Computed values

formula & symmetry & case & method & remark & ¹⁴N Fermi contact hyperfine constant [MHz] & nitrogen-14 anisotropic hyperfine parameter (A∥ − a)/2 [MHz] & ¹⁴N nuclear quadrupole coupling constant [MHz] & atomic spin population (Voronoi partitioning) [electrons] \\
\hline
wurtzite AlN & P63mc & Si on Al's site next to interstitial N, charge -1, spin 1/2, about C1 symmetry, nucleus: N with 1 Si at 1.82 Å and 3 Al at 1.89 to 1.90 Å, 1.82 Å from the atom with the most spin, mean of 2 alike & DD-PBE0 on HSE06 geometries & this charge is never the stable one & 45.7 & 3.11 & 0.85 & 0.079 \\